orthorhombic Pd$_6$Se in Pnma, #62; r²SCAN+rVV10; magnetization M: 0.00 μ_B/atom
hexagonal La$_5$Ge$_3$ in P6$_3$/mcm, #193, (0001) facet; r²SCAN; surface formation energy: 0.78 J m⁻²
TaMoN in P4/nmm, (001) surface; BEEF-vdW, on RPBE's structures; BEEF-vdW oxygen adsorption energy E$_{ads}$: -0.42 eV
rhombohedral BaZr(BO$_3$)$_2$ in R$\bar{3}$c, #167; DD-r²SCANH with spin-orbit coupling; calculated band gap E$_g$: 7.76 eV
triclinic Sr$_4$ZrN$_4$ in P$\bar{1}$, #2, (1$\bar{1}$3) facet; r²SCAN; surface formation energy: 0.89 J m⁻²
hexagonal WNiP in P$\bar{6}$2m, #189, (11$\bar{2}$1) facet; RPBE; RPBE ΔE$_{ads}$(*O): -1.12 eV; RPBE ΔE$_{ads}$(*N): -1.29 eV; RPBE adsorption energy difference E$_{ads}$(N) − E$_{ads}$(O): -0.169 eV
NbSe2Cl2 in P-1, (11-1) surface; r²SCAN+rVV10; surface formation energy: 0.23 J m⁻²
MgHg4S5 in I-4m2, interstitial Zn; a hydrogen-like model (on r²SCAN+rVV10's band mass) (remark: a hydrogen-like estimate); donor ionization energy: 0.01 eV; trap depth of the deepest defect level, relative to the nearest band edge: 0.02 eV